| formula | space group | case | functional | result |
|---|---|---|---|---|
| O4VZn2 | Fd-3m | - | PBEsol+DMFT | largest long-lived d-shell local moment in the paramagnetic state 0.970 μ_B; largest equal-time local magnetic moment of any d shell 1.550 μ_B |
| BaCo2C2 | I4/mmm | - | PBEsol+DMFT | largest long-lived d-shell local moment in the paramagnetic state 0.030 μ_B; largest equal-time local magnetic moment of any d shell 1.437 μ_B; effective mass enhancement 1.154 |
| L12 PtNi3 | Pm-3m | +2% biaxial strain in the (110) plane | PBEsol+DMFT | largest long-lived d-shell local moment in the paramagnetic state 0.355 μ_B; largest equal-time local magnetic moment of any d shell 1.063 μ_B; effective mass enhancement 2.103 |
| AsPRh2Zr2 | P-4m2 | - | PBEsol+DMFT | largest long-lived d-shell local moment in the paramagnetic state 0.017 μ_B; largest equal-time local magnetic moment of any d shell 1.195 μ_B |
| Co4MoTi6W | I4/mmm | - | PBEsol+DMFT | largest long-lived d-shell local moment in the paramagnetic state 0.275 μ_B; largest equal-time local magnetic moment of any d shell 1.741 μ_B; effective mass enhancement 1.300 |
| Fe6GeTl | P4/mmm | - | PBEsol+DMFT | largest long-lived d-shell local moment in the paramagnetic state 2.213 μ_B; largest equal-time local magnetic moment of any d shell 2.543 μ_B |
| Na2Rh | Fm-3m | under 2 GPa | PBEsol+DMFT | largest long-lived d-shell local moment in the paramagnetic state 0.719 μ_B; largest equal-time local magnetic moment of any d shell 1.001 μ_B; effective mass enhancement 3.655 |
| CoFePd4Ta2 | Cmmm | - | PBEsol+DMFT | largest long-lived d-shell local moment in the paramagnetic state 1.911 μ_B; largest equal-time local magnetic moment of any d shell 2.358 μ_B; effective mass enhancement 3.414 |